## Cu (Fm-3m), Fe on Cu's site at the coherent twin boundary on (111)
r²SCAN results
remark: an electronic state is unsure
magnetic moment of Fe at the site nearest the fault plane: 2.97 μB
magnetic moment of Fe far from the fault: 2.96 μB